free-standing (111) slab of polar orthorhombic (Pca21) HfO<sub>2</sub> with 5 cation layers, polar axis: c, adsorbed H<sub>2</sub>O: 4 per face, cell area: 45 Å²; r2SCAN on r2SCAN+rVV10 geometries (remark: not checked against measurements); energy of the parent bulk crystal relative to the bulk monoclinic (P21/c) phase 61.7 meV per cation
unsupported 5-cation-layer Hf<sub>0.5</sub>Zr<sub>0.5</sub>O<sub>2</sub> (101) slab cleaved from the centrosymmetric orthorhombic Pbcn phase, clean slab, Hf and Zr on alternating planes, indexed to a 4.9 × 5.7 × 5.2 Å bulk cell; r2SCAN+rVV10 (remark: not checked against measurements); energy of the parent bulk crystal relative to the bulk monoclinic (P21/c) phase 131.9 meV per cation
free-standing (001) slab of polar orthorhombic (Pca21) ZrO<sub>2</sub> with 4 cation layers, polar axis along c, uptake of 2 H<sub>2</sub>O per face per 27 Å² cell, face polarity as cut; r2SCAN on r2SCAN+rVV10 geometries (remark: not checked against measurements); energy of the parent bulk crystal relative to the bulk monoclinic (P21/c) phase 50.0 meV per cation